| crystal | system | theory | remark | result |
|---|---|---|---|---|
| a free-standing (100) film of 8 cation layers cut from tetragonal (P42/nmc) Hf0.5Zr0.5O2 | indexed on a 3.6 × 3.6 × 5.2 Å cell, Hf and Zr in alternate planes, with 1 × (O replaced by 2 F) on each face per 37 Å² cell | r2SCAN+rVV10 | not checked against measurements; it may have no barrier to the lower form; only metastable | mean bond length of F bound to 1 cation (at the surface) 1.91 Å; mean Bader charge of F bound to 1 cation (at the surface) -0.70 e; mean bond length of F bound to 2 cations (at the surface) 2.22 Å; mean Bader charge of F bound to 2 cations (at the surface) -0.79 e; mean bond length of O bound to 3 cations (at the surface) 2.10 Å; mean Bader charge of O bound to 3 cations (at the surface) -1.29 e |
| freestanding (100)-oriented tetragonal HfO2 (P42/nmc) thin film with a thickness of 8 cation layers | indexed on a 3.6 × 3.6 × 5.2 Å cell, with 3 HF taken up on each face per 37 Å² cell | r2SCAN+rVV10 | not checked against measurements; it may have no barrier to the lower form; only metastable | mean bond length of F bound to 1 cation (at the surface) 1.99 Å; mean Bader charge of F bound to 1 cation (at the surface) -0.74 e; mean bond length of F bound to 3 cations (at the surface) 2.18 Å; mean Bader charge of F bound to 3 cations (at the surface) -0.79 e; mean bond length of O bound to 3 cations (at the surface) 2.06 Å; mean Bader charge of O bound to 3 cations (at the surface) -1.26 e |
| unsupported 8-cation-layer (011) slab cleaved from ferroelectric o-ZrO2 (Pca21) | polar axis c, with 1 × (F⁻ added on the positive face and O replaced by F on the negative face) per 38 Å² cell | r2SCAN+rVV10 | not checked against measurements | mean bond length of F bound to 1 cation (at the polarization's positive face) 1.91 Å; mean Bader charge of F bound to 1 cation (at the polarization's positive face) -0.70 e; mean bond length of O bound to 2 cations (at the polarization's positive face) 1.99 Å; mean Bader charge of O bound to 2 cations (at the polarization's positive face) -1.25 e; mean bond length of O bound to 3 cations (at the polarization's positive face) 2.11 Å; mean Bader charge of O bound to 3 cations (at the polarization's positive face) -1.30 e |
| 6-cation-layer α-Al2O3(11-20) slab (corundum, R-3c) in vacuum | indexed on a 4.8 × 4.8 × 13.0 Å cell, with 2 HF taken up on each face per 36 Å² cell | r2SCAN+rVV10 | not checked against measurements | mean bond length of F bound to 1 cation (at the surface) 1.71 Å; mean Bader charge of F bound to 1 cation (at the surface) -0.86 e; mean bond length of F bound to 2 cations (at the surface) 1.85 Å; mean Bader charge of F bound to 2 cations (at the surface) -0.88 e; mean bond length of O bound to 3 cations (at the surface) 1.83 Å; mean Bader charge of O bound to 3 cations (at the surface) -1.64 e |